Crystal & System & Theory & Result \\
\hline
gaseous VO(OH)3 & - & PBE0-D3(BJ) & shortest V–O bond distance between the central atom and a ligand 1.556 Å; longest V-O bond length, centre to ligand 1.764 Å; IAO net atomic charge on the central vanadium atom 1.54 e; central-atom V charge from Bader charge analysis 2.30 e \\
gaseous VO(OEt)3 & - & PBE0-D3(BJ) & shortest V–O bond distance between the central atom and a ligand 1.565 Å; longest V-O bond length, centre to ligand 1.756 Å; IAO net atomic charge on the central vanadium atom 1.49 e; central-atom V charge from Bader charge analysis 2.28 e \\
gaseous VO(OMe)2 & name: dimethoxooxovanadium & ωB97X-D3(BJ) & minimum center–ligand bond length r(V–O) 1.571 Å; longest V(center)–O(ligand) distance 1.769 Å; minimum O-V-O angle 119 degrees; largest O–V–O bond angle 122 degrees \\